[hybrid DFT (HSE06)] ZnCu₃Sn₃SiP₈ [C2] (remark: doubtful: it includes the strain energy of another functional's geometry): energy of mixing from Zn4Sn3SiP8 and Cu4Sn3SiP8 in the C2 structure = 17.44 meV/atom
[WC] Zn₃CuSn₃SiP₈ [C2] (remark: doubtful: it includes the strain energy of another functional's geometry): energy of mixing from Zn4Sn3SiP8 and Cu4Sn3SiP8 in the C2 structure = 4.850 meV/atom